Computed values

r2SCAN run on WNi2Si3 (Pmc2_1) finished: plasma frequency = 3.64 eV, rms Fermi velocity = 5.63 ×10⁵ m/s, resistivity times mean free path = 22.1 ×10⁻¹⁶ Ω m², lowest plasma frequency = 1.58 eV, highest plasma frequency = 4.55 eV, resistivity times mean free path along best axis = 15.2 ×10⁻¹⁶ Ω m²
r2SCAN run on NbNi4Rh (F-43m) finished: plasma frequency = 2.88 eV, rms Fermi velocity = 2.60 ×10⁵ m/s, resistivity times mean free path = 17.1 ×10⁻¹⁶ Ω m², spin polarisation of current = 15 %
r2SCAN run on CrIr3 (Pmmn) finished: plasma frequency = 4.73 eV, rms Fermi velocity = 3.60 ×10⁵ m/s, resistivity times mean free path = 8.59 ×10⁻¹⁶ Ω m², lowest plasma frequency = 3.98 eV, highest plasma frequency = 5.58 eV, resistivity times mean free path along best axis = 6.32 ×10⁻¹⁶ Ω m²
r2SCAN run on Y2Hf2Sn2N (I4/mmm) finished: plasma frequency = 2.77 eV, rms Fermi velocity = 3.12 ×10⁵ m/s, resistivity times mean free path = 21.0 ×10⁻¹⁶ Ω m², lowest plasma frequency = 2.56 eV, highest plasma frequency = 3.15 eV, resistivity times mean free path along best axis = 17.1 ×10⁻¹⁶ Ω m²
r2SCAN run on Ti3GaC (P4/mbm) finished: plasma frequency = 2.75 eV, rms Fermi velocity = 2.80 ×10⁵ m/s, resistivity times mean free path = 18.7 ×10⁻¹⁶ Ω m², lowest plasma frequency = 2.69 eV, highest plasma frequency = 2.87 eV, resistivity times mean free path along best axis = 16.6 ×10⁻¹⁶ Ω m²
r2SCAN run on Ba2Ca3Si4 (C2/m) finished: plasma frequency = 1.22 eV, rms Fermi velocity = 2.39 ×10⁵ m/s, resistivity times mean free path = 83.3 ×10⁻¹⁶ Ω m², lowest plasma frequency = 0.64 eV, highest plasma frequency = 1.80 eV, resistivity times mean free path along best axis = 39.1 ×10⁻¹⁶ Ω m²
r2SCAN run on Mn3Pt4Zn (Pmmm) finished: plasma frequency = 3.49 eV, rms Fermi velocity = 6.45 ×10⁵ m/s, resistivity times mean free path = 27.5 ×10⁻¹⁶ Ω m², lowest plasma frequency = 3.06 eV, highest plasma frequency = 3.90 eV, resistivity times mean free path along best axis = 21.8 ×10⁻¹⁶ Ω m²
r2SCAN run on BaSr5Zn4 (P4/mmm) finished: plasma frequency = 3.48 eV, rms Fermi velocity = 4.62 ×10⁵ m/s, resistivity times mean free path = 20.6 ×10⁻¹⁶ Ω m², lowest plasma frequency = 2.17 eV, highest plasma frequency = 3.97 eV, resistivity times mean free path along best axis = 16.0 ×10⁻¹⁶ Ω m²